{"formula": "CuAl2", "sg": "I4/mcm", "case": "Ar on Al's site near Al on Cu's site", "xc": "DFT-r2SCAN", "distance of the Ar defect from the nearest ideal Al lattice position [Å]": 0.46}